{"formula": "Cr₂LaBaO₈", "sg": "C2, monoclinic", "xc": "r2SCAN+U", "calculated band gap [eV]": 0.0}